Simulation summary

[DFT (PBEsol)] Ni at the (11-23)[1-100] symmetric tilt grain boundary of hcp Ru, 0.83 nm² per solute atom (remark: the same calculation in r2SCAN missed its lab check): energy change on moving the solute from a substitutional site in bulk Ru to the most stable segregation site = -0.41 eV